Q: What does PBEsol on HSE06 geometries give for C on As's site next to Ga on As's site in zinc-blende GaAs (F-43m) (charge 0, spin 1/2, about Cs symmetry, nucleus: As with 4 Ga at 2.46 to 2.48 Å, 3.79 Å from the atom with the most spin, mean of 2 alike) (remark: probably depends on the cell's size)?
A: The ⁷⁵As nuclear quadrupole coupling constant is 26.5 MHz and the spin density integrated over the atom's Voronoi cell is 0.025 electrons.